compound; system; functional; remark; change in initial-state C 1s binding energy caused by the defect at one atom 1.6 Å from its centre [eV]; defect-induced ΔE_B(Si 2p) (initial state, averaged over 2 atoms 1.9 Å from the defect center) [eV]; change in initial-state Si 2p binding energy caused by the defect at one atom 2.0 Å from its centre [eV]; defect-induced ΔE_B(C 1s) (initial state, averaged over 6 atoms 3.3 Å from the defect center) [eV]; change in initial-state O 1s binding energy caused by the defect at one atom 3.4 Å from its centre [eV]; change in initial-state Si 2p binding energy caused by the defect at one atom 3.5 Å from its centre [eV]
4H-SiC slab with SiO2-covered polar surfaces; "C dangling bond (backed by three Si, a C adatom over a second-layer C) with N in place of the C (charge +2; 0.1 Å into the 4H-SiC from the interface at the Si face (0001) of 4H-SiC; nearest its centre are N at 0.0 Å, C at 1.6 Å and Si at 1.9 Å) in a stack"; PBEsol on HSE06 geometries; "atoms' shifts narrowly missed their lab check; one small model of the interface"; 3.57; 2.08; 2.04; 1.19; 0.85; 2.07